Simulation summary

formula, case, theory, remark, mean adsorption energy per adsorbate (negative if bound) (7.6 per nm²) [eV]
surface-bound NH3 on the (10-11) facet of ruthenium, 0.93 nm² surface supercell, rev-vdW-DF2, at best metastable in rev-vdW-DF2, -0.66